Compound	Symmetry	System	Functional	Remark	E_f [eV]
Rb2ThPbS4	P2/m	neutral Pb-on-Th antisite, 32-atom cell, from the pure elements	r²SCAN+rVV10	-	6.94
W3Ni2N	P4132	neutral nickel-site vacancy, 24-atom supercell, elemental reference states	optPBE-vdW	doubtful: it includes the strain energy of another functional's geometry	2.43
Ni8CuSn2Sb	Cm	neutral antimony-on-copper antisite, 48-atom supercell, elemental reference states	SOGGA11	doubtful: it includes the strain energy of another functional's geometry	2.25
Sr2IrGa2	C2/m	neutral strontium-site vacancy (next to 5 Ga and 3 Ir), 30-atom supercell, elemental reference states	DFT-PBEsol	-	2.46
SrBi2O6	P63/mcm	neutral oxygen-site vacancy, 36-atom supercell, elemental reference states	DFT (r2SCAN)	-	1.72
Sn4SiGe3	Pm	neutral germanium-site vacancy (next to 1 Si and 3 Sn), 32-atom supercell, elemental reference states	SevenNet-0+D3(BJ) (machine-learned potential)	doubtful: a label or description may not fit the structure that was computed	0.02
TaTi3C4	Pm-3m	neutral carbon self-interstitial, 32-atom supercell, elemental reference states	DFT (r2SCAN)	doubtful	4.18
HfZr4TiN6	Pm	neutral zirconium-site vacancy (site 4 of 4), 24-atom supercell, elemental reference states	DFT-PBEsol	-	3.55
LaZnHfAs3	P21/m	neutral Zn-on-As antisite (next to 1 Hf, 2 La and 3 Zn), 24-atom cell, from the pure elements	r²SCAN+rVV10	-	2.53
Ba2Fe2OSe2F2	I4/mmm	neutral iron self-interstitial, 36-atom supercell, elemental reference states	optPBE-vdW	doubtful: it includes the strain energy of another functional's geometry	3.84
Sn4S5	I4/m	neutral H interstitial, 36-atom cell, S-rich	DFT (r2SCAN)	-	-0.03
VW2TaS8	P3m1	neutral O interstitial, 36-atom cell, from the pure elements	r²SCAN+D3(BJ)	doubtful	0.68
Ti8CN4	R-3m	neutral nitrogen-site vacancy (site 2 of 2), 26-atom supercell, elemental reference states	rMS-RPBEl	doubtful: it includes the strain energy of another functional's geometry	3.95
In4NAs2Sb	R3m	neutral nitrogen-on-arsenic antisite (site 1 of 2), 32-atom supercell, elemental reference states	BEEF-vdW	doubtful: it includes the strain energy of another functional's geometry	0.92
ZrP2O6F2	-	neutral phosphorus-site vacancy in a sheet, 33-atom supercell, elemental reference states	hybrid DFT (HSE06)	-	13.54
Ba4Cu3O6Se	Im-3m	neutral oxygen self-interstitial, 28-atom supercell, elemental reference states	hybrid DFT (HSE06)	doubtful: it includes the strain energy of another functional's geometry	-0.46